Calculated properties

## amorphous SiO2 with 4.1 OH per nm², reaction [C2H3O2]* + Ru(dmbd)(CO)3 → [C2H3O2]Ru(dmbd)(CO)2* + CO (Ru(dmbd)(CO)3 = tricarbonyl(2,3-dimethylbutadiene)ruthenium) at a full inhibitor layer of acetic acid (bound by AcOH + OH* → C2H3O2* + H2O; 3.4 per nm²), 1.45 nm² cell, gas at 10 Pa
transition-state theory on r²SCAN+rVV10 results
remark: not checked against measurements; one patch of a glass that a learned potential made; the slab has a lower form; with estimated vibrations
Arrhenius activation energy of desorption of the gaseous product (250 °C): 0.15 eV
log10 of the prefactor of desorption of the gaseous product in s⁻¹ (250 °C): 12.6
log10 of the rate constant of desorption of the gaseous product in s⁻¹ (250 °C): 11.2